DFT results

Within DFT-r2SCAN, a Ga atom (bonded to 5 O; to 4 O without the defect; 3.56 Å from the defect) at an O vacancy (charge +2; the missing O was bonded to 1 In and 2 Ga; nearest metals In at 2.3 Å, Ga at 2.5 Å, Ga at 2.9 Å, Ga at 3.1 Å and Ga at 3.3 Å) in amorphous In-Ga oxide (In:Ga = 1:5) (remark: not checked against measurements; a learned potential made the glass; includes a lasting rearrangement of the glass; without the cell's charged background, about 0.2 eV higher per unit of positive charge; with the core hole its sign may differ) is found to have an initial-state chemical shift of the Ga 1s binding energy from its mean in the defect-free film of 0.49 eV and an initial-state gallium 1s core-electron binding energy minus that of the same atom without the defect of -0.36 eV. A Ga atom (bonded to 4 O; 3.12 Å from the defect) at interstitial H (charge -1; as a hydroxyl; nearest metals Zn at 2.6 Å, Zn at 2.7 Å, Ga at 2.7 Å, In at 2.8 Å and Ga at 2.9 Å) in amorphous In-Ga-Zn oxide (In:Ga:Zn = 1:3:2) was studied in DFT-r2SCAN (remark: not checked against measurements; a learned potential made the glass; metals trap two of the electrons, and in HSE06 such forms are almost never as stable as charge +1; without the cell's charged background, about 0.2 eV higher per unit of positive charge; with the core hole its sign may differ), where its initial-state chemical shift of the Ga 1s binding energy from its mean in the defect-free film equals 0.09 eV and its initial-state gallium 1s core-electron binding energy minus that of the same atom without the defect equals 0.12 eV. A Ga atom (bonded to 4 O and 1 H; to 4 O without the defect; 1.94 Å from the defect) at an O vacancy with two H 3.4 and 5.8 Å away (charge +2; as one H on metal and a hydroxyl; the missing O was bonded to 2 Ga and 1 Zn; the metals nearest to the vacant site are Ga at 1.7 Å, Ga at 2.0 Å, Zn at 2.2 Å, Ga at 3.3 Å and Zn at 3.4 Å) in amorphous Ga-Zn oxide (Ga:Zn = 2:1) was studied in DFT-r2SCAN (remark: not checked against measurements; a learned potential made the glass; includes a lasting rearrangement of the glass; without the cell's charged background, about 0.2 eV higher per unit of positive charge; with the core hole its sign may differ), where its initial-state chemical shift of the Ga 1s binding energy from its mean in the defect-free film equals 1.00 eV and its initial-state gallium 1s core-electron binding energy minus that of the same atom without the defect equals 0.73 eV.